Ag₂Pt, (10-11) film, about 11 Å thick ({511} on the underlying cubic axes), with Pd for the outermost Ag
functional: GGA-PBEsol
electronic DOS in a window of about ±0.2 eV centered on the Fermi energy: 0.545 states/eV per atom

SnCoNa₂O₄ (space group #10), Cl_O center (3-fold site), 1 in 16
functional: r²SCAN50
remark: doubtful: the moment doesn't fit the electron count, so bands are partly filled on this k-mesh
theoretical maximum bandgap in the neighbourhood of the Fermi energy: 4.780 eV
theoretical energy gap between occupied and unoccupied states: 0.000 eV
total spin magnetic moment of the cell: 12 Bohr magnetons
maximum local spin moment: 2.775 Bohr magnetons

In₃Pd₂ (space group #164), Fe_Pd center, 1 in 12
functional: MACE-MPA-0 (machine-learned potential)
energy of substitution: 1.84 eV

InGd₃O₆ (space group #148), Tl_In center (site 2 of 2), 1 in 4
functional: HSE06
energy of substitution: 2.65 eV

Fe₇Y₃Si₂ (space group #12)
functional: GGA-PBEsol
electronic DOS in a window of about ±0.4 eV centered on the Fermi energy: 0.833 states/eV per atom
spin polarisation in the vicinity of the Fermi level: -26.24 %
maximum local spin moment: 1.904 Bohr magnetons

ordered MoSe₀.₅Te₁.₅ (space group #10), I_Se center, 1 in 4
functional: LDA
theoretical maximum bandgap in the neighbourhood of the Fermi energy: 0.370 eV
theoretical energy gap between occupied and unoccupied states: 0.000 eV

2H-metallic silver, Cu_Ag center, 1 in 36
functional: AM05
remark: doubtful: it includes the strain energy of another functional's geometry
energy of substitution: 0.37 eV

tysonite-type bismuth(III) fluoride, (0001) surface, 10.7 Å film
functional: HSE06
γ_surf: 0.24 J m-2

aluminum chloride oxide, neutral V_Cl center in a sheet, 24-atom cell, from the pure elements
functional: LDA
remark: doubtful: it includes the strain energy of another functional's geometry
energy of formation: 3.96 eV

Zn₃PBrI₂ (space group #6), neutral V_I center (2-fold site), 28-atom cell
functional: LDA
theoretical maximum bandgap in the neighbourhood of the Fermi energy: 1.100 eV
theoretical energy gap between occupied and unoccupied states: 0.000 eV

Zr2Ru3PdSi3 (space group Amm2), neutral Si vacancy (next to 1 Pd, 6 Ru and 2 Zr), 36-atom cell
functional: r²SCAN
electronic DOS in a window of about ±0.4 eV centered on the Fermi energy: 0.519 states/eV per atom

ordered Hf₀.₅Zr₀.₅Au (space group #99)
functional: HSE06
electronic DOS in a window of about ±0.4 eV centered on the Fermi energy: 0.411 states/eV per atom
shear modulus (VRH average): 68.69 GPa
Young's modulus E in the Hill approximation: 177.8 GPa
elastic tensor component C11: 201.2 GPa
elastic tensor component C12: 119.5 GPa
elastic tensor component C13: 111.2 GPa

Co₆ScGe₆ (space group #191), (101̄1) surface, 3.8 Å film
functional: r²SCAN+rVV10
remark: doubtful: it includes the strain energy of another functional's geometry
γ_surf: 1.80 J m-2

CdPb₄S₃Se₂ (space group #160), (112̄0) surface, 6.2 Å film
functional: SevenNet-0 (machine-learned potential)
remark: doubtful: the cell's symmetry or starting geometry may have kept it from a lower structure
γ_surf: 0.37 J m-2

Ca2Cu4SiGe (space group P-3m1)
functional: PET-OMAD-S (machine-learned potential)
bulk modulus K: 63 GPa

FeB-type titanium monosilicide (space group #62), (110) surface, 6.3 Å film
functional: PET-OMAD-S (machine-learned potential)
γ_surf: 2.04 J m-2

Li₁₀C₁₉PO₂₀ (space group #8)
functional: GGA-PBEsol
maximum local spin moment: 0.127 Bohr magnetons

AgGaTe2 (space group R3m), (11-20) surface, 8.9 Å film
functional: r²SCAN+SOC
γ_surf: 0.13 J m-2

ordered Cd₀.₁₂₅Zn₀.₈₇₅S₀.₇₅Te₀.₂₅ (space group #8), neutral V_S center (site 4 of 4), 32-atom cell, from the pure elements
functional: r²SCAN+SOC
remark: doubtful: it includes the strain energy of another functional's geometry
energy of formation: 4.10 eV

InRh₃Mg₃ (space group #166)
functional: r²SCAN
electronic DOS in a window of about ±0.4 eV centered on the Fermi energy: 0.283 states/eV per atom

GaNi₂Y (space group #194), neutral Ni_Y center, 32-atom cell
functional: r²SCAN+rVV10
electronic DOS in a window of about ±0.4 eV centered on the Fermi energy: 0.633 states/eV per atom

Al₆RhIr₅ (space group #65), (010) surface, 6.3 Å film
functional: BLYP
remark: doubtful
electronic DOS in a window of about ±0.2 eV centered on the Fermi energy: 0.449 states/eV per atom

Pd₄BaB (space group #62), (001) surface, 17.9 Å film
functional: LDA
work function: 3.28 eV

Ta2NbP (space group Cmcm), (010) surface, 4.8 Å film
functional: r²SCAN
electronic DOS in a window of about ±0.2 eV centered on the Fermi energy: 1.044 states/eV per atom

Ag2Zn2TeO6 (space group C2/m)
functional: GGA-PBEsol
heat of formation: -0.93 eV per atom

Ag₃Pt₁₃ (space group #38), neutral V_Ag center (next to 2 Ag and 10 Pt), 32-atom cell
functional: HSE06
electronic DOS in a window of about ±0.4 eV centered on the Fermi energy: 0.859 states/eV per atom

ordered Mg₀.₈Zn₀.₂Cu (space group #123), neutral V_Mg center (8-fold site), 40-atom cell
functional: r²SCAN
average displacement of first-nearest-neighbor atoms away from the defect site: -0.388 Å
largest displacement of a host atom: 0.392 Å

NdTeCl, (001) film, about 8 Å thick
functional: HSE06
total magnetic moment per atom: 1.00 μB/atom

InGa5Sb3Bi3 (space group Pmm2)
functional: GGA-PBEsol
volume per atom: 31.1 A^3/atom

GaCr₄AuS₈ (space group #216)
functional: HSE12
remark: not the ground state
theoretical maximum bandgap in the neighbourhood of the Fermi energy: 1.098 eV
theoretical energy gap between occupied and unoccupied states: 1.098 eV
maximum local spin moment: 2.992 Bohr magnetons

Pd₉TiMg₂ (space group #123), Sc_Ti center, 1 in 4
functional: r²SCAN
electronic DOS in a window of about ±0.4 eV centered on the Fermi energy: 0.800 states/eV per atom

HgCu₂SiSSe₃ (space group #8)
functional: BEEF-vdW
theoretical maximum bandgap in the neighbourhood of the Fermi energy: 0.221 eV
theoretical energy gap between occupied and unoccupied states: 0.221 eV